Q: What does DD-PBE0 on HSE06 geometries give for a missing arsenic atom neighboring beryllium replacing gallium (v_As–Be_Ga) in GaAs (Q = +1, S = 1/2, point group ~Cs) (remark: this charge is never the stable one)?
A: The combined contribution of all arsenic atoms to the net spin magnetisation is 0.27 electrons, the combined contribution of all beryllium atoms to the net spin magnetisation is 0.04 electrons and the combined contribution of all gallium atoms to the net spin magnetisation is 0.69 electrons.